DFT results

[scalar-relativistic PBE0] an isolated pair of neutral Au and Bi atoms, lowest electronic state found, relative to the separate atoms (remark: not checked against measurements; lacks spin-orbit coupling, which matters here): interatomic potential at 2 Å = 2.488 eV, interatomic potential at 2.2 Å = -0.741 eV, interatomic potential at 2.4 Å = -1.891 eV
[r2SCAN with half a core hole] amorphous indium gallium zinc oxide with an atomic ratio of In:Ga:Zn = 4:2:3, O atom (neighbours Ga at 1.90 Å (which has 4 O), Ga at 1.99 Å (4 O), In at 2.19 Å (5 O), In at 2.54 Å (5 O); 2.11 Å from the defect) at an O vacancy (charge +2; the missing O was bonded to 3 In; nearest metals In at 2.3 Å, In at 2.4 Å, In at 2.7 Å, Ga at 3.0 Å and Zn at 3.1 Å) (remark: such values missed their lab check; a learned potential made the glass; includes a lasting rearrangement of the glass): O K-edge absorption onset shift relative to the same atom without the defect = -0.92 eV, change in oxygen K-edge X-ray absorption centroid energy from that of the same atom without the defect = -0.26 eV